DFT results

According to GGA-PBEsol, a pseudomorphically strained Fe thin film on an adsorbate-free Ti-terminated TiN(111) substrate (remark: the same calculation in r2SCAN+rVV10 missed its lab check on wetting; the slab's magnetism may be an artefact; a layer relaxed to another structure in this method) has a film growth energy per atom for ML 1 with unstrained bulk metal as the reference (negative sign = wetting) of 0.61 eV, a film growth energy per atom for monolayer 2, referenced to the relaxed bulk metal of 0.31 eV, a difference in surface energy between the 1 ML-covered and clean substrate, film atoms referenced to the bulk metal of 1.27 J m-2 and an E_b(1 ML) = (E_slab + N E_atom − E_ML/slab)/N of 5.04 eV.
At the r2SCAN+rVV10 level, the reaction [C5H7O2]* + HfCp2Me2 → Me* + [C5H7O2]Hf(C5H5)2Me* (HfCp2Me2 = bis(cyclopentadienyl)dimethylhafnium) at a full inhibitor layer of acetylacetone (enol) (bound by Hacac + OH* → C5H7O2* + H2O; 3.3 per nm²), less one molecule per cell, on amorphous HfO2 film surface with an areal OH density of 6.7/nm² (supercell area of 1.19 nm²) (remark: an unconfirmed saddle; one patch of a glass that a learned potential made) shows a Bader charge on the reacting O atom in the transition state of -1.29 e and a Bader charge on the reacting C atom in the transition state of -0.57 e.
At the ωB97M-V//ωB97X-D3(BJ) level, the dissociation of GeS2 into GeS and S in the gas phase (remark: not checked against measurements) shows a BDE at 0 K of 2.64 eV.
According to PBEsol (partly with r2SCAN force constants) + T-matrix and Boltzmann transport, the Te_Si defect in c-Si (defects of charge +2 at 1×10²⁰ cm⁻³, 300 K, single-mode relaxation time approximation, no scattering by free electrons or holes) (remark: the same calculation in r2SCAN missed its lab check on dopants that give free carriers) has a frequency below which phonons contribute 50% of κ_L of 1.4 THz and a mean free path below which phonons carry 50% of the heat of 760 nm.
At the transition-state theory on HSE06-D3(BJ)//r2SCAN+rVV10 level, the reaction N-H* + AlMe2(OiPr) → N-AlMe(OiPr)* + CH4 (AlMe2(OiPr) = isopropoxodimethylaluminium) on a-Si3N4 with 4.3 NH2/nm² and 4.3 NH/nm² (at a gas pressure of 10 Pa, in a 1.16 nm² simulation cell) (remark: r2SCAN+rVV10 missed its lab check on sticking probabilities; its edge-sharing tetrahedra may be unusually reactive; one patch of a glass that a learned potential made; the slab has a lower form; with estimated vibrations) shows a log10 of the surface reaction rate constant relative to the adsorbed state, k in s⁻¹, T = 250 °C of 0.2.
At the r2SCAN+rVV10 level, a freestanding (110)-oriented cubic fluorite CeO2 (Fm-3m) film 8 cation layers thick (2 HF(ads) per side per cell, cell area 42 Å²) (remark: not checked against measurements; sensitive to the arrangement of H) shows an interlayer relaxation between cation layers 7 and 8 relative to the bulk (numbered from the surface with the higher vacuum level) of -5.8 %.
At the ωB97M-V//ωB97X-D3(BJ) level, gas-phase SiH3⁺ production via e⁻ + SiH3(OAc) → SiH3⁺ + OAc + 2e⁻ (remark: not checked against measurements) shows a thermochemical threshold E_th(0 K) of 12.93 eV.
At the RPBE//rev-vdW-DF2 level, the surface reaction SiHCl3(ads) → SiCl3(ads) + H(ads) on C49-TiSi2(021) with Si termination (lattice parameters a < c < b) (remark: the reactant is unbound in this method, so this means little) shows an activation energy from the adsorbed reactant of 0.51 eV.
At the PBE0-D3(BJ) on r2SCAN+rVV10 geometries level, one H2O molecule in amorphous Y2O3 (remark: not checked against measurements; a learned potential made the glass; for the intact gas, which may also react with the glass) shows an E_sol (most stable site, vs. free gas, < 0 if bound, median of 5 cells) of -1.04 eV.
According to harmonic transition-state theory on r2SCAN+rVV10//rev-vdW-DF2, Ir(CH2CCH2)(ads) → Ir(ads) + CH2CCH2(ads) on Ir(211) (remark: the same calculation in rev-vdW-DF2 missed its lab check on barriers) has a log10 k_fwd (s⁻¹) at 200 °C of 3.1, a log10 k_fwd (s⁻¹) at 300 °C of 4.8, a log10 k_fwd (s⁻¹) at 400 °C of 6.1 and a log₁₀(k_−1/s⁻¹), reverse step, per site with θ = 1 for each reacting adsorbate, T = 300 °C of 6.4.
At the LDA on r2SCAN+rVV10 geometries level, Y in place of Hf at the 180° domain wall on (100) in polar orthorhombic (Pca21) Hf0.5Zr0.5O2 (with the tetragonal pattern reversed and the polar layers in register, cations ordered in planes that alternate along c, charge -1, defect at (0, 0, 0) of the non-polar parent's cell, one defect per 51 Å² of wall, wall moving with oxygen crossing the cation plane) (remark: not checked against measurements) shows a domain-wall motion barrier without the defect, for the same wall area of 0.138 eV.
At the RPBE on rescaled PBEsol geometries level, a free-standing 0.8 nm thick (110) film of CoAl (Pm-3m) (4 atomic layers, with 8.9 Cl atoms/nm² adsorbed in an ordered layer on the top face) shows a DOS(E_F) normalised by the number of atoms in the conductor of 0.802 states/(eV atom).